formula & space group & method & modulus of rigidity [GPa] & Young's modulus [GPa] \\
\hline
Sc$_{6}$Te$_{2}$Se & Pnma & r2SCAN+rVV10 & 47 & 117 \\
VPd$_{6}$Cd & P4/mmm & DFT (r2SCAN) & 57 & 154 \\
BaAg2SiTe4 & I222 & DFT (r2SCAN) & 11 & 29 \\
CaNi(SO$_{4}$)$_{2}$ & C2/m & r2SCAN+U & 42 & 105 \\